Calculated properties

We ran r2SCAN+D3(BJ)-ATM on LaYPd<sub>2</sub>In<sub>4</sub> (space group Amm2, orthorhombic) and found that its density of states within about 0.2 eV of the Fermi energy is 0.570 states/eV per atom.
When HfFeNi<sub>4</sub> (space group R3m, rhombohedral) is calculated with r2SCAN, the density of states within about 0.4 eV of the Fermi energy is 0.687 states/eV per atom, the electron spin polarization in an energy window around E<sub>F</sub> is -43.68 %, the VRH shear modulus G is 91.49 GPa, the E<sub>VRH</sub> is 236.8 GPa, the largest atomic spin magnetic moment is 2.898 μ_B and the E<sub>mix</sub> (ref. HfFe<sub>5</sub> and HfNi<sub>5</sub>, both F-43m) is 12.62 meV/atom.
We ran HSE06 on Hf5ZrN4O6 (space group Cm) and found that its ΔE<sub>f</sub> is -2.82 eV/atom.
When Sc<sub>3</sub>Ti<sub>3</sub>FeBiSb (space group P-6, hexagonal) is calculated with PET-OMat-S (machine-learned potential), the Θ<sub>D</sub> (elastic) is 314.7 K.
We ran HSE06 on a (010)-oriented surface of Rb<sub>4</sub>NiO<sub>4</sub> (space group C2/m, monoclinic) (6.3 Å film) and found that its magnetic moment is 0.22 μB per atom.
When a (110)-oriented surface of NaTaN<sub>2</sub> (space group I-42d, tetragonal) (11.3 Å film) is calculated with r2SCAN, the E<sub>vac</sub> − E<sub>VBM</sub> is 3.91 eV.
When a Bi substitutional (site 2 of 4) in Te (space group P2<sub>1</sub>2<sub>1</sub>2<sub>1</sub>, orthorhombic) (1 in 32) is calculated with PET-OMAD-S (machine-learned potential), the substitutional energy is 0.07 eV.
When the (100) surface of BaMnCoP2 (space group I-4m2) (5.7 Å film) is calculated with r2SCAN (remark: doubtful), the calculated band gap is 0.00 eV.
We ran HSE06 on a (0001)-oriented surface of TiRh<sub>3</sub> (space group P6<sub>3</sub>/mmc, hexagonal) (10.8 Å film) and found that its calculated band gap is 0.00 eV. Experiment gives bulk TiRh3 (Pm-3m) a band gap of 0 eV (a metal, no gap).
When UCu<sub>2</sub>P<sub>2</sub> (space group P-3m1, trigonal) is calculated with r2SCAN, the magnetic moment is 0.40 μB per atom.
We ran optPBE-vdW on the (100) surface of orthorhombic LaTiO3 (space group Pnma) (11.2 Å film) and found that its work function Φ is 3.03 eV.
When Li2IrCl6 (space group No. 148) is calculated with optB86b-vdW, the magnetic moment is 0.11 μB per atom.
We ran HISS on a (010)-oriented surface of LaYO<sub>4</sub> (space group Cm, monoclinic) (5.9 Å film) and found that its electron affinity is 0.85 eV.
We ran r2SCAN+SOC on Ba<sub>2</sub>Au<sub>2</sub>Al<sub>6</sub>Si<sub>3</sub> (space group I4mm, tetragonal) and found that its density of states within about 0.4 eV of the Fermi energy is 0.300 states/eV per atom.
We ran LDA on a Pb atom occupying an In lattice site (site 2 of 3) in In<sub>2</sub>S<sub>3</sub> (space group I4<sub>1</sub>/amd, tetragonal) (1 in 16) and found that its calculated highest occupied to lowest unoccupied eigenvalue gap is 0.000 eV.
When a Ba atom occupying a Sr lattice site in SrAgSi (space group P6<sub>3</sub>/mmc, hexagonal) (1 in 8) is calculated with optB88-vdW (remark: doubtful: it includes the strain energy of another functional's geometry), the substitutional energy is 0.11 eV.
We ran r2SCAN+D3(BJ)-ATM on ZrS<sub>2</sub>I<sub>2</sub> (space group P-1, triclinic) and found that its hole effective mass (harmonic mean over directions) is 1.658 m_0.
We ran PBE0 on a neutral Ga vacancy (site 5 of 8) in Ga8PAs4Sb3 (space group Cm) (32-atom cell) (remark: doubtful) and found that its total spin moment per cell is 0.500 μ_B and its largest atomic spin magnetic moment is 0.162 μ_B.
We ran PBEsol on Cr substituting for W (site 1 of 2) in NbW2MoS8 (space group P1) (1 in 6) (remark: doubtful: it includes the strain energy of another functional's geometry) and found that its substitutional energy is 0.63 eV.
We ran SevenNet-0 (machine-learned potential) on Cs2RbI3 (space group Immm) and found that its atomic volume is 57.2 Å^3/atom.
We ran HSE06 on a S atom occupying an O lattice site in Ba<sub>2</sub>LaTaO<sub>6</sub> (space group R-3, rhombohedral) (1 in 18) and found that its lattice parameter a is 6.140 Å, its cell parameter along the c axis is 15.07 Å, its average distance from the dopant atom to the nearest neighboring atom is 2.556 Å and its relative change in volume per atom is 3.416 %.
When a (010)-oriented surface of Zr<sub>2</sub>S<sub>3</sub> (space group C2/m, monoclinic) (10.7 Å film) is calculated with r2SCAN+SOC, the density of states within about 0.2 eV of the Fermi energy is 0.462 states/eV per atom.
We ran PET-OMat-S (machine-learned potential) on a Br atom occupying a S lattice site in Ba<sub>3</sub>SSe<sub>2</sub> (space group P-3m1, trigonal) (1 in 4) and found that its substitutional energy is 0.31 eV.
We ran r2SCAN on a Zn atom occupying a Cu lattice site in SrCu<sub>2</sub>O<sub>3</sub> (space group Cmmm, orthorhombic) (1 in 12) and found that its substitutional energy is -1.05 eV.